Calculated properties

Q: What does HSE06+D3(BJ) give for La2Se2S (R-3m)?
A: The theoretical bandgap is 2.54 eV.

Q: What does PBEsol give for KNdTe2 (R-3m) (remark: doubtful: the run may have ended in a false, metastable or unconverged electronic or spin state)?
A: The theoretical bandgap is 0.00 eV.

Q: What does HSE06 give for Ag3In (Pmm2)?
A: The theoretical bandgap is 0.00 eV.

Q: What does vdW-DF2 give for GePtO4 (I41md)?
A: The theoretical bandgap is 0.98 eV.

Task: estimate the HSE06+D3(BJ) result for nickel(II) telluride (NiTe) (R-3m).
Answer: theoretical bandgap 0.00 eV

Task: estimate the GW (G0W0@r²SCAN) result for MgCu2GeTe2Se2 (Fmm2).
Answer: theoretical bandgap 0.61 eV

Q: What does DD-r²SCANH give for RbPbTlBr6 (P312) (+1.5% biaxial strain in the (11-20) plane)?
A: The theoretical bandgap is 3.36 eV.

Q: What does HSE06 give for CaCd2ZnTe4 (I-4)?
A: The theoretical bandgap is 2.07 eV.

Task: estimate the HSE06 result for Y2PtTe (R3m).
Answer: theoretical bandgap 0.00 eV

Q: What does HSE06+D3(BJ) give for Pt2Te3S (P-3m1)?
A: The theoretical bandgap is 0.00 eV.

Q: What does GW (G0W0@HSE06) give for zinc-blende copper(I) bromide?
A: The theoretical bandgap is 2.31 eV.
Experimentally, CuBr (F-43m) has a band gap of 2.94 eV (298 K).

Q: What does r²SCAN+rVV10 give for Ga2CO (R-3m) (on the lattice of Al2CO)?
A: The theoretical bandgap is 0.00 eV.